DFT results

Compound	Symmetry	Case	Method	Remark	Enthalpy of formation [eV per atom]	measured
ordered In0.75Al0.25As	P3m1, no. 156	-	MS2	doubtful: it includes the strain energy of another functional's geometry	-0.3	-
Au8SbAs3	Amm2	-	PBE+D3	doubtful: it includes the strain energy of another functional's geometry	0.2	-
orthorhombic perovskite gadolinium orthogallate	-	-	PBE+U	-	-3.1	-
gallium selenide (GaSe)	Fm-3m, no. 225	-	r2SCAN+rVV10	doubtful: it includes the strain energy of another functional's geometry	-0.4	GaSe (phase not stated): formation enthalpy -38.5 kcal/mol (298 K)
CoCu	Cm, no. 8	-	DFT (r2SCAN)	doubtful: it includes the strain energy of another functional's geometry	0.1	-
InBNP	P3m1	-	DFT (LDA)	-	0.3	-
PtSSe	P3m1, no. 156	P3m1 ordering, 25% unlike pairs	MACE-MPA-0 (machine-learned potential)	doubtful: it includes the strain energy of another functional's geometry	-0.3	-
Li3Ni3AgO8	R-3m, no. 166	-	DFT-PBEsol	-	-1.0	-
Cs4F2ICl	P4/mnc, no. 128	-	DFT-PBEsol	-	-2.2	-
La2ScGaO6	Fm-3m	-	DFT-PBE	doubtful: it includes the strain energy of another functional's geometry	-2.9	-
fluorite-type PtSn2	-	-	DFT-PBE	-	-0.4	-
InLiO	P4/mmm, no. 123	-	DFT-PBE	-	-1.1	-
RhCuAl2	P4/mmm	-	r2SCAN+rVV10	doubtful: it includes the strain energy of another functional's geometry	-0.7	-
La2Al2I	P63/mmc, no. 194	-	DFT-PBE	-	-0.9	-
LaGeAlTiO6	F-43m, no. 216	-	DFT-PBEsol	-	-2.8	-
CuCr4AlS8	F-43m, no. 216	-	DFT-PBE	-	-0.8	-